| crystal | space group | case | functional | density of states N(E) averaged over approximately E_F ± 0.2 eV [states/eV per atom] |
|---|---|---|---|---|
| B4V3 | Immm, No. 71 | - | r²SCAN | 0.377 |
| WC-type NNb(11-20) slab | P-6m2, No. 187 | film thickness 10.4 Å | GGA-PBEsol | 0.460 |